{"compound": "atomic H adsorbed on fluorinated monoclinic ZrO2(001), with 7.5 bridging F per nm²", "system": "0.93/nm² coverage", "method": "ωB97M-V//r2SCAN+rVV10", "remark": "not checked against measurements", "energy of adsorption, negative when adsorption is favorable [eV]": -0.87, "E(adsorbate/surface) − E(surface) − ½E(H2) [eV]": 1.49}
{"compound": "OH adsorbed on θ-TaN(0001) whose next N layer is fully replaced by NH", "system": "molecular adsorption, coverage 1.12 nm⁻²", "method": "vdW-DF2", "remark": "not checked against measurements; an idealized termination; at best metastable, as a reacted form is lower in r2SCAN+rVV10; a bond of the surface opens", "energy of adsorption, negative when adsorption is favorable [eV]": -2.57}
{"compound": "MoCl5 adsorbed on bare α-quartz SiO2(0001) with siloxane-bridge termination", "system": "molecular adsorption, coverage 0.70 nm⁻²", "method": "rev-vdW-DF2//r2SCAN+rVV10", "remark": "not checked against measurements", "energy of adsorption, negative when adsorption is favorable [eV]": -0.37}
{"compound": "iPrOH adsorbed on bare α-MoO3(010)", "system": "coverage 0.77 per nm², intact", "method": "rev-vdW-DF2//r2SCAN+rVV10", "energy of adsorption, negative when adsorption is favorable [eV]": -0.36}
{"compound": "C2H4 adsorbed on the amorphous InGaZnO4 surface carrying 6.9 OH per square nanometre", "system": "molecular adsorption, coverage 0.86 nm⁻²", "method": "rev-vdW-DF2//r2SCAN+rVV10", "remark": "not checked against measurements; one small patch, and a learned potential made the glass; the surface is metastable, as it has a lower form; a bond of the surface opens", "energy of adsorption, negative when adsorption is favorable [eV]": -0.67}
{"compound": "NO on fluorinated m-HfO2(001) (7.6 bridging F/nm²)", "system": "molecular adsorption, coverage 0.95 nm⁻²", "method": "r2SCAN+rVV10", "remark": "not checked against measurements; one of several forms of this termination; the surface is metastable, as it has a lower form", "energy of adsorption, negative when adsorption is favorable [eV]": -0.62}
{"compound": "CF4 adsorbate on a bare germanium (100) substrate, p(2×2) buckled-dimer surface", "system": "molecular adsorption, coverage 0.78 nm⁻²", "method": "rev-vdW-DF2//r2SCAN+rVV10", "remark": "the same calculation in r2SCAN+rVV10 missed its lab check", "energy of adsorption, negative when adsorption is favorable [eV]": -0.15}
{"compound": "H2O on freestanding 1L-MoSe2", "system": "molecular adsorption, coverage 0.66 nm⁻²", "method": "RPBE-D3//r2SCAN+rVV10", "remark": "not checked against measurements", "energy of adsorption, negative when adsorption is favorable [eV]": -0.15}